Simulation summary

compound, symmetry, case, method, remark, result
Hf3ZrO8, Amm2, -, B3LYP, -, theoretical E_g 6.39 eV
Hf2ZrCN2, P3m1, -, PET-OMAD-S (machine-learned potential), -, K_0 239 GPa
A-type lanthanum oxide, -, +1% biaxial strain in the (0001) plane, DFT-PBE, -, elastic strain energy 2.106 meV per atom; mean in-plane normal stress in the tension-positive convention 2.123 GPa
Sc2MgSnO6, P-6m2, -, DFT-PBEsol, -, ρ 4.571 g/cc; mean nearest-neighbor separation 2.000 Å; unit cell dimension a 3.488 Å; unit-cell parameter c 11.34 Å; average distance from the Mg site to its 3 nearest neighbors 1.989 Å
CaPbAl4S8, P422, -, revPBE, doubtful: it includes the strain energy of another functional's geometry, formation energy per atom -1.24 eV atom⁻¹
In4AlP5, R3m, -2% uniaxial strain along [0001], PET-OMat-S+D3(BJ) (machine-learned potential), -, volume per atom 24.2 Å³/atom
ZnSO4, Pnma, -1% biaxial strain in the (100) plane, DFT-PBE, -, theoretical E_g 3.83 eV
Nb3RuN4, P3m1, +0.75% biaxial strain in the (0001) plane, MACE-MPA-0 (machine-learned potential), doubtful: it relaxed to a cell whose proportions differ from the given one's by over 8%, volume per atom 11.4 Å³/atom
Ca4Li2PbBi, R-3m, -, PET-OMAD-S (machine-learned potential), -, K_0 28 GPa
W4S3Se5, Cm, -, GFN1-xTB (tight binding), doubtful, electron band mass 0.61 m_e
Pt4HfSi3, Pm, -, DFT-PBEsol, -, volume per atom 16.0 Å³/atom
GeSi5, P3m1, at 1 GPa, Tersoff (force field), -, lowest q = 0 optical phonon frequency ν_opt (minus sign if imaginary) 116.4 1/cm